First-principles data

Calculations on the etch step (*Si)2(*SiH)SiF + HF(g) → (*Si)2SiF2 + *SiH2 (HF breaking the Si-Si dimer bond) on (2×1)-reconstructed Si(100) carrying one H on every dimer atom (1.18 nm² cell) with ωB97M-V//r²SCAN+rVV10 (remark: not checked against measurements) yield an adsorption energy E_ads prior to reaction, with negative values for exothermic adsorption of -0.38 eV and a reaction energy ΔEr from the isolated reactants to the product of -1.64 eV.
With r²SCAN+rVV10, we obtain for the ligand transfer F* + HI → I* + HF, which hands I to a top Hf atom (originally bonded to 5 F and 3 O) on F-terminated m-HfO₂(1̄11) (18.3 F nm⁻²) (1.31 nm² cell) (remark: not checked against measurements; the starting site has a lower form; the surface is metastable, as it has a lower form) an adsorption energy E_ads prior to reaction, with negative values for exothermic adsorption of -0.38 eV, a ΔE_rxn (separated reactants → separated products) of 0.66 eV, an energy of the adsorbed products relative to the separated reactants, before desorption of 0.22 eV and a desorption energy (E_des) of the gas-phase product of 0.44 eV.
Calculations on the reaction O-H* + InCp → O-In* + CpH (first ligand exchange) on hydroxylated beta-Ga₂O₃ (010) surface with 5.8 terminal and 5.8 bridging OH groups per square nanometre (1.37 nm² cell) with RPBE//r²SCAN+rVV10 (remark: not checked against measurements) yield an E_ads of the unreacted molecule (negative = bound) of 0.21 eV, a ΔE_rxn from the separated reactants to the separated products of -0.38 eV, a ΔE_rxn from the separated reactants to the separated products, at the most favourable site found of -0.38 eV, an E(adsorbed products) − E(separated reactants), before desorption of -0.20 eV and an E_des of the gaseous product of -0.18 eV.
With HSE06-D3(BJ)//r²SCAN+rVV10, we obtain for the reaction SiHCl3(g) → SiHCl2* + Cl* (dissociative adsorption) at the two atoms of one dimer (bare Si and bare Si) on H-terminated Si(001)-(2×1) apart from the reaction site, with one Ge atom in the nearest equivalent top-layer site not bonded to the reaction site (2.36 nm² cell) (remark: not checked against measurements) an E_ads of the unreacted molecule (negative = bound) of -0.53 eV and an overall reaction energy, from the separated reactants to the product of -2.64 eV.
Calculations on the reaction O-H* + AlMe2(OiPr) → O-AlMe(OiPr)* + CH4 (first ligand exchange) on OH-covered a-SiO₂ with 4.1 OH nm⁻² (1.45 nm² cell) with ωB97M-V//r²SCAN+rVV10 with a CCSD(T) cluster correction (remark: not checked against measurements; one patch of a glass that a learned potential made; the reference surface relaxed to a lower form) yield an E_ads of the unreacted molecule (negative = bound) of -1.74 eV, a ΔE_rxn from the separated reactants to the separated products of -3.14 eV and an E(adsorbed products) − E(separated reactants), before desorption of -2.38 eV.
Calculations on the reaction SiCl4 → SiCl3* + Cl* (dissociative adsorption) on bare Ru(0001) (1.01 nm² cell) with rev-vdW-DF2//r²SCAN+rVV10 (remark: not checked against measurements) yield an E_ads of the unreacted molecule (negative = bound) of -0.55 eV and a reaction energy relative to the separated reactants, product at the best site found of -3.01 eV.
Calculations on the reaction O-H* + Ti(OiPr)4 → O-Ti(OiPr)3* + iPrOH (first ligand exchange) on anatase TiO₂(001) ALD starting surface with 4.7 terminal hydroxyls (OH) per nm² (1.28 nm² cell) with HSE06-D3(BJ)//r²SCAN+rVV10 (remark: not checked against measurements) yield an E_ads of the unreacted molecule (negative = bound) of -1.72 eV, a ΔE_rxn from the separated reactants to the separated products of -0.82 eV, a ΔE_rxn from the separated reactants to the separated products, at the most favourable site found of -1.41 eV, an E(adsorbed products) − E(separated reactants), before desorption of -1.58 eV and an E_des of the gaseous product of 0.76 eV.
With r²SCAN+rVV10, we obtain for the etch step (*N)2(*NH)SiH + HF(g) → (*N)2SiHF···*NH2 (HF adding across the Si-N back bond (to *NH)) on β-Si3N4(0001) with 6.0 NH2 and 6.0 NH per nm² (1.50 nm² cell) (remark: not checked against measurements) an adsorption energy ΔE_ads of the unreacted species (more negative = more strongly bound) of -0.77 eV, an energy of the product state with respect to the non-interacting reactants of -0.02 eV and a reaction energy at the most favourable site found (product relative to separated reactants) of -0.09 eV.
With RPBE//r²SCAN+rVV10, we obtain for the ligand transfer F* + TiCl4 → Cl* + TiFCl3, which hands Cl to a top Zn atom (originally bonded to 4 F and 1 O; already with 1 Cl in place of as many F) on fluorine-passivated wurtzite ZnO(101̄0) with 11.9 fluorine atoms per nm² (1.34 nm² cell) (remark: not checked against measurements; the surface is metastable, as it has a lower form) an adsorption energy E_ads prior to reaction, with negative values for exothermic adsorption of 0.97 eV, a ΔE_rxn (separated reactants → separated products) of -0.55 eV, an energy of the adsorbed products relative to the separated reactants, before desorption of -0.08 eV and a desorption energy (E_des) of the gas-phase product of -0.46 eV.
Calculations on the reaction GaCl3(g) → GaCl2* + Cl* (dissociative adsorption; GaCl2 goes to the N atom and Cl to the Al atom) at two bonded surface atoms (bare Al and bare N) on bare AlN(101̄0) surface (1.23 nm² cell) with r²SCAN+rVV10 (remark: not checked against measurements) yield an E_ads of the unreacted molecule (negative = bound) of -3.98 eV and an overall reaction energy, from the separated reactants to the product of -4.10 eV.
Calculations on the reaction O-H* + WF6 → O-WF5* + HF (first ligand exchange) on OH/H-terminated Ge(100)-(2×1), one of each per dimer, with all OH groups on the same side of the dimer row (1.28 nm² cell) with HSE06-D3(BJ)//r²SCAN+rVV10 with a ωB97M-V cluster correction (remark: not checked against measurements) yield an E_ads of the unreacted molecule (negative = bound) of -0.93 eV, a ΔE_rxn from the separated reactants to the separated products of -0.82 eV, an E(adsorbed products) − E(separated reactants), before desorption of -1.38 eV and an E_des of the gaseous product of 0.56 eV.
With RPBE//r²SCAN+rVV10, we obtain for the etch step HCl(g) → Cl (on 2 Zn) + H (on 1 O) (HCl splitting its H-Cl bond, starting over Ga and O) on amorphous InGaZnO₄ at zero adsorbate coverage (1.16 nm² cell) (remark: not checked against measurements; one patch of a glass that a learned potential made) an adsorption energy E_ads prior to reaction, with negative values for exothermic adsorption of -0.04 eV and a reaction energy ΔEr from the isolated reactants to the product of -1.82 eV.
Calculations on the reaction Si2H6(g) → Si2H5* + H* (dissociative adsorption) at the two atoms of one dimer (bare Si and bare Si) on clean Si(001)-(2×1) with a subsurface C atom under the reaction site (2.36 nm² cell) with r²SCAN+rVV10 (remark: not checked against measurements) yield an E_ads of the unreacted molecule (negative = bound) of -0.59 eV and an overall reaction energy, from the separated reactants to the product of -2.51 eV.
With rev-vdW-DF2//r²SCAN+rVV10, we obtain for the reaction Si2H6(g) → Si2H5* + H* (dissociative adsorption; Si2H5 goes to the Sn atom and H to the Ge atom) at neighbouring atoms of two dimers in one row (bare Ge and bare Sn) on clean Ge(001)-2×1 (2.56 nm² cell) (remark: not checked against measurements) an E_ads of the unreacted molecule (negative = bound) of -0.43 eV and an overall reaction energy, from the separated reactants to the product of -0.77 eV.
Calculations on the ligand transfer O* + SO2Cl2 → O-SO2Cl* + Cl*, which hands Cl to a top Al atom (originally bonded to 3 O) on amorphous Al₂O₃ at zero adsorbate coverage (1.11 nm² cell) with RPBE//r²SCAN+rVV10 (remark: not checked against measurements; one patch of a glass that a learned potential made) yield an adsorption energy E_ads prior to reaction, with negative values for exothermic adsorption of 0.19 eV, a reaction energy ΔEr from the isolated reactants to the product of -1.63 eV and a reaction energy relative to the separated reactants, at the most favorable site found of -1.66 eV.
Calculations on the ligand transfer Cl* + CF3COOH → CF3COO* + HCl, which hands CF3COO to a top Cu atom (originally bonded to 3 Cl) on CuCl(110) (1.60 nm² cell) with ωB97M-V//r²SCAN+rVV10 (remark: not checked against measurements; the whole slab distorted, so it may not be the real surface) yield an adsorption energy E_ads prior to reaction, with negative values for exothermic adsorption of -0.68 eV and an E_rxn for the most stable form of the surface found, isolated reactants to isolated products of 0.87 eV.
With ωB97M-V//r²SCAN+rVV10, we obtain for the etch step CF4(g) → CF2 (on 1 O) + 2 F (each on 1 Ti) (CF4 breaking its C-F bond) on (001)-oriented tetragonal SrTiO₃ with a clean TiO₂-terminated surface (1.21 nm² cell) (remark: not checked against measurements) an adsorption energy E_ads prior to reaction, with negative values for exothermic adsorption of -0.34 eV and a reaction energy ΔEr from the isolated reactants to the product of -2.19 eV.
With rev-vdW-DF2//r²SCAN+rVV10, we obtain for the reaction In(CH3)3(g) → In(CH3)2* + CH3* (dissociative adsorption; In(CH3)2 goes to the N atom and CH3 to the Ga atom) at two bonded surface atoms (bare Ga and bare N) on bare GaN(112̄0) surface (1.14 nm² cell) (remark: not checked against measurements) an E_ads of the unreacted molecule (negative = bound) of -1.61 eV and an overall reaction energy, from the separated reactants to the product of -1.87 eV.
With rev-vdW-DF2//r²SCAN+rVV10, we obtain for the reaction N2H4 → NH2* + NH2* (dissociative adsorption) on bare Ir(111) surface (1.02 nm² cell) (remark: not checked against measurements) an E_ads of the unreacted molecule (negative = bound) of -1.59 eV, an overall reaction energy, from the separated reactants to the product of -1.69 eV and a reaction energy relative to the separated reactants, product at the best site found of -2.43 eV.
With RPBE//r²SCAN+rVV10, we obtain for the reaction Si2H6(g) → SiH3* + SiH3* (dissociative adsorption) at the two atoms of one dimer (bare Ge and bare Ge) on Si₀.₇₅Ge₀.₂₅(001) 2×1 surface with spectator H adatoms away from the reaction site, its in-plane lattice fixed to that of Si (−1.0% strain) (2.36 nm² cell) (remark: not checked against measurements; one random arrangement of the alloy) an E_ads of the unreacted molecule (negative = bound) of 0.21 eV and an overall reaction energy, from the separated reactants to the product of -1.28 eV.
Calculations on the etch step *Ga + *AsH2 + HCl(g) → *Ga-Cl + AsH3(g) (HCl turning AsH2 into AsH3; once the site has reacted with 1 HCl) on GaAs(110), with one OH on each top Ga and one H on each top As (1.35 nm² cell) with rev-vdW-DF2//r²SCAN+rVV10 (remark: not checked against measurements; other bonds change too; the surface is metastable, as it has a lower form) yield an adsorption energy E_ads prior to reaction, with negative values for exothermic adsorption of -0.65 eV and a ΔE (separated reactants → separated products, best site) of -0.36 eV.